{"formula": "bare Mo(110) slab", "case": "reaction MoCl5 → MoCl4* + Cl* at a full inhibitor layer of iodoethane (bound by EtI → C2H5* + I*; 2.6 per nm²), less one molecule per cell,, 1.54 nm² periodic slab model", "xc": "optB88-vdW//r2SCAN+rVV10", "remark": "not checked against measurements; its electronic state is in doubt; the inhibitors move aside, over an unknown barrier", "final-state energy with products adsorbed, relative to reactants at infinite separation [eV]": -5.46}
{"formula": "2×1 reconstruction of Si(100) with one NH₂ and one H coadsorbed on each dimer and NH₂ at the same end of every dimer in a row", "case": "reaction MoO2Cl2 → MoOCl2* + O*, 1.18 nm² periodic slab model", "xc": "optB88-vdW//r2SCAN+rVV10", "remark": "not checked against measurements; its electronic state is in doubt", "energy change from isolated reactants to adsorbed products, surface annealed [eV]": -2.26}
{"formula": "bare Cu(111) slab", "case": "reaction [C4H7O2]* + HfCl4 → Cl* + [C4H7O2]HfCl3* at a full inhibitor layer of butanoic acid (bound by nPrCOOH → C4H7O2* + ½ H2; 6.1 per nm²), 1.48 nm² periodic slab model", "xc": "r2SCAN+rVV10", "remark": "not checked against measurements", "final-state energy with products adsorbed, relative to reactants at infinite separation [eV]": -0.02}
{"formula": "bare cubic TaN(100), distorted", "case": "reaction Hf(NO3)4 → HfN2O7* + NO2* + NO3* (in which further bonds part too), 1.54 nm² periodic slab model", "xc": "rev-vdW-DF2//r2SCAN+rVV10", "remark": "not checked against measurements; a structure isn't fully relaxed; its electronic state is in doubt; other bonds change too; the ideal slab's distortion is peculiar to this cell", "final-state energy with products adsorbed, relative to reactants at infinite separation [eV]": -12.91}
{"formula": "amorphous Si₃N₄ with 4.3 NH₂ and 4.3 NH per 100 Å² of surface", "case": "reaction [C2H4S2]H* + Ru(EtCp)2 → [C2H4S2]Ru(EtCp)* + EtCpH (Ru(EtCp)2 = bis(ethylcyclopentadienyl)ruthenium) at a full inhibitor layer of 1,2-ethanedithiol (bound by ethanedithiol + NH2* → C2H5S2* + NH3; 3.4 per nm²), less one molecule per cell,, 1.16 nm² periodic slab model", "xc": "HSE06-D3(BJ)//r2SCAN+rVV10", "remark": "not checked against measurements; its edge-sharing tetrahedra may be unusually reactive; one patch of a glass that a learned potential made; the reference layer relaxed to a lower form; the slab has a lower form", "final-state energy with products adsorbed, relative to reactants at infinite separation [eV]": -0.19, "overall energy change of reaction from isolated reactants to isolated products [eV]": 1.79}
{"formula": "hydroxylated hexagonal La₂O₃(0001) (10.0 OH/nm²)", "case": "reaction O-H* + MoCl5 → O-MoCl4* + HCl at a full inhibitor layer of aniline (bound by aniline + OH* → C6H6N* + H2O; 3.3 per nm²), less one molecule per cell,, 1.20 nm² periodic slab model", "xc": "HSE06-D3(BJ)//r2SCAN+rVV10", "remark": "not checked against measurements; other bonds change too; the slab has a lower form; the surface has many forms, and lower ones may exist", "overall energy change of reaction from isolated reactants to isolated products [eV]": -2.36}
{"formula": "wurtzite CoO(0001) with 5.7 bridging OH per nm² (a model of cobalt's native oxide)", "case": "reaction O-H* + Hf(NMe2)4 → O-Hf(NMe2)3* + HNMe2 (Hf(NMe2)4 = tetrakis(dimethylamido)hafnium) at a full inhibitor layer of 3-hexyne (bound by hexyne + H* → C6H11*; 2.8 per nm²), less one molecule per cell,, 1.40 nm² cell", "xc": "HSE06-D3(BJ)//r2SCAN+rVV10", "remark": "not checked against measurements", "final-state energy with products adsorbed, relative to reactants at infinite separation [eV]": -1.66}
{"formula": "bare W(110) slab", "case": "reaction [C6H5S]* + HfCl4 → Cl* + [C6H5S]HfCl3* at a full inhibitor layer of benzenethiol (bound by PhSH → C6H5S* + ½ H2; 2.0 per nm²), less one molecule per cell,, 1.48 nm² periodic slab model", "xc": "optB88-vdW//r2SCAN+rVV10", "remark": "not checked against measurements", "final-state energy with products adsorbed, relative to reactants at infinite separation [eV]": -2.12}